crystal & system & theory & remark & result \\
\hline
α-cristobalite SiO2(101) with 4.9 single silanols per nm² & band of the bend of OH bonded to C and Hf (the lower in wavenumber of 2 such; one mode per cell) at the reacting site after the step O-HfCl3* + glycol → O-HfCl2(OCH2CH2OH)* + HCl (earlier: HfCl4 binds at O-H and loses Cl as HCl), 1.6 nm² cell & DFT (PBEsol) & not checked against measurements; another conformer than in r2SCAN+rVV10; the product may have lower forms; less sure, as it couples to atoms that were held; rough, from few k-points & per-cell infrared absorption intensity summed over x and y in the surface plane 69 km/mol \\
AlN(10-10), with one NH2 on each top Al and one H on each top N & band of the symmetric N-H stretch of NH2 bonded to Hf (2 modes per cell) at the reacting site before the step N-H* + N-Hf(NH2)3* → (N)2Hf(NH2)2* + NH3 (earlier: HfCl4 binds at N-H and loses Cl as HCl, then NH3 replaces the grafted group's Cl with NH2, releasing HCl (three times)), 0.9 nm² cell & rev-vdW-DF2 & - & ω$_{harm}$ (intensity-weighted mean) 3389 1/cm \\
the reaction Si2H6* + Br* → SiH3SiH2* + HBr* on Mo/Si-terminated tetragonal MoSi2(110) & - & rev-vdW-DF2 & - & Si-H bond length in the transition state (breaking bond) 2.33 Å; d(H–Br) at the transition state for the incipient bond 1.50 Å; TS imaginary mode frequency with a frozen slab (absolute value) 161 1/cm; Bader charge on the adsorbate in the transition state (net) -0.52 e; zero-point energy contribution to the forward activation barrier -0.08 eV \\
a-GeS$_2$ & reaction Ge-S + HBr → Ge-Br + H-S of one molecule with one Ge-S bond, in the final state of the reaction at Ge in 4-fold S coordination, cleaving a typical 2.21 Å bond to S that linked 2 Ge at an angle of 98° & r²SCAN+rVV10 & a learned potential made the glass; other bonds change too & internuclear distance r between the attacked germanium and the leaving sulfur 3.89 Å; d(Ge–Br) between the attacked atom and the Br from the molecule 2.32 Å; distance between the attacking molecule's bromine and the transferring hydrogen 3.69 Å; distance d(S–H) between the leaving and transferred atoms 1.35 Å \\
saddle point for C migration into the Al-terminated (110) surface of Al$_3$Ti & 1.4 C atoms per nm², between the lowest-energy surface and subsurface (depth ≤ 2.15 Å) sites & rev-vdW-DF2 & - & maximum host-atom displacement Δr$_{max}$ 0.67 Å; lattice distortion energy of the host 0.94 eV \\
4H-SiC(0001), with one OH on each top Si atom & ordered monolayer of the silanetriol C12H25F3O3Si (O-H* + R-Si(OH)3 → O-Si(OH)2R* + H2O, R = 12,12,12-trifluorododecyl), 4.88 molecules per nm², 2 per cell & rev-vdW-DF2 & on the hexagonally stacked one of this polytype's two terraces; the silanes aren't cross-linked & tail gauche bond count 0 per cell; number of adsorbate–surface bonds averaged over the molecules 1 per molecule; mean Si_ads–O_surf bond length 1.67 Å \\
polar Pca2₁ phase of HfO$_2$ with 12.5 cat.% Ti & epitaxially strained to the (001) plane of the polar phase at +2% biaxial strain, in its own lowest-energy orientation, single Hf$_{28}$Ti$_4$O$_{64}$ SQS & r2SCAN meta-GGA & not checked against measurements & smallest pseudocubic lattice constant 4.962 Å; pseudocubic lattice parameter b$_{pc}$, with a$_{pc}$ ≤ b$_{pc}$ ≤ c$_{pc}$ 5.090 Å; longest pseudocubic lattice constant 5.343 Å \\
antipolar orthorhombic Pbca ZrO$_2$ with a magnesium cation fraction of 6.25% and a compensating oxygen-vacancy concentration of 3.12% of O sites & epitaxially strained to the (001) plane of the polar phase at +2% biaxial strain, in its own lowest-energy orientation, single Zr$_{30}$Mg$_2$O$_{62}$ SQS & r2SCAN meta-GGA & not checked against measurements & ΔE relative to the polar Pca2_1 film -11.1 meV per formula unit \\
V_O defect in the interface region of a-La$_2$O$_3$ on a-HfO$_2$ & 5.4 Å into the amorphous HfO2 from interface 1, total charge +1, reaction: H in the O vacancy → the vacancy + H on a nearby anion & r²SCAN + transition-state theory with a kT/h prefactor & one path at one site in one model; a higher saddle may be missing; not checked against measurements & decadic logarithm of the forward rate constant in 1/s, corrected for zero-point energy, at 125 °C -31.3; decadic logarithm of the forward rate constant in 1/s, corrected for zero-point energy, at 400 °C -13.0; log10 of the reverse-reaction rate per second with zero-point vibrational energy correction, 125 °C 4.8; log10 of the reverse-reaction rate per second with zero-point vibrational energy correction, 400 °C 8.4 \\
In-Ga-Zn oxide (amorphous, 2:1:3 metal atomic ratio) & O atom (bonded to 3 In at 2.10 to 2.23 Å), non-defective cell, melt-quench realization 3 & r²SCAN with semicore states & such values missed their lab check; a learned potential made the glass & C_Q(¹⁷O) 2.30 MHz \\
second transition state in the aqueous cleavage of the Ge-Ge bond of Ge(GeH3)(OH)2-GeH3 (a cluster model of germanium) by water & 6 further explicit waters, in pure water, direct path with no adduct; at this point: H transfer & ωB97M-V/SMD//B3LYP-D4 & - & charge of the central Ge in Knizia's intrinsic atomic orbital scheme 1.32 e; charge of the departing Ge atom in the intrinsic atomic orbital basis -0.14 e \\
Ca and Hf co-doped wurtzite Al$_{0.67}$Sc$_{0.33}$N (4.17% and 4.17% of cation sites, respectively) & fully relaxed, one Al$_{28}$Sc$_{16}$Hf$_2$Ca$_2$N$_{48}$ SQS, uniform switching through the layered hexagonal (P6_3/mmc) structure & r²SCAN+rVV10 & this method missed its lab check; real films switch at far lower fields & forward intrinsic coercive field (maximum-slope estimate from the switching path) 10.2 MV/cm; backward-switching intrinsic E$_c$, from the steepest gradient of the energy–polarization path 8.9 MV/cm \\
the gas-phase dissociative electron attachment e⁻ + ZnMe2(NCMe) → ZnMe(NCMe) + CH3⁻ & NCMe: acetonitrile & CCSD(T)//ωB97X-D3(BJ) & not checked against measurements & thermodynamic threshold energy at 0 K 3.15 eV \\
β-silicon nitride & iridium interstitial defect ($\mathrm{Ir_{i}}$), +1 charge state, S = 1, near-S$_6$ symmetry & r²SCAN on HSE06 geometries & - & total spin population on the Ir atoms 1.53 electrons; total spin population on the N atoms 0.46 electrons; total spin population on the Si atoms 0.01 electrons \\
Σ9 (221) symmetric tilt grain boundary about the [1$\bar{1}$0] axis in CsCl-type NiAl with Mn in place of Ni & number of solute atoms per unit GB area = 1.35 nm⁻² & LDA + Landauer transport & the same calculation in r2SCAN missed its lab check on pure metals' clean boundaries; a lower structure may exist; what a magnetic solute adds depends strongly on the functional; may not be converged & segregation-induced change in GB specific resistance 0.020 fΩ m²; AR 1.06 fΩ m²; R̄ 53.0 %; Landauer conductance per unit area 0.5015 ×10¹⁵ S/m² \\
individual platinum atom adsorbed on the (111) surface of iridium under an equibiaxial compressive strain of 1.5% & - & RPBE & the same calculation in r2SCAN+rVV10 missed its lab check on metal adatoms & adatom binding energy relative to the free atom (negative = bound) -4.193 eV \\